We ran HSE06 with spin–orbit coupling on the GaSb–Hg0.375Zn0.625Se0.625Te0.375 heterointerface, coherently strained to (110)-oriented GaSb and found that its E_v(GaSb) - E_v(Hg0.375Zn0.625Se0.625Te0.375) is 0.762 eV, its computed band gap E_g of GaSb is 0.593 eV and its computed band gap E_g of Hg0.375Zn0.625Se0.625Te0.375 is 0.760 eV.

We ran r2SCAN+rVV10 with HSE06 band edges on GeSe/In2Se3-tet bilayer (remark: this method failed a lab check: barrier for holes) and found that its E_v(In2Se3-tet) - E_v(GeSe) is -0.511 eV.

We ran HSE06 with spin–orbit coupling on GaAs0.75P0.25/Al0.25Ga0.75As0.25P0.75 on GaAs(001) and found that its E_c(Al0.25Ga0.75As0.25P0.75) - E_c(GaAs0.75P0.25) is -0.0540 eV, its E_v(GaAs0.75P0.25) - E_v(Al0.25Ga0.75As0.25P0.75) is 0.283 eV, its computed band gap E_g of GaAs0.75P0.25 is 1.51 eV and its computed band gap E_g of Al0.25Ga0.75As0.25P0.75 is 1.74 eV.

When F-43m GaSb(110) on Pm-3m SrTiO3(110), fit 2 is calculated with r2SCAN+rVV10 with HSE06 band edges, the E_v(GaSb) - E_v(SrTiO3) is 2.79 eV and the E_c(GaSb) - E_c(SrTiO3) is 0.0725 eV.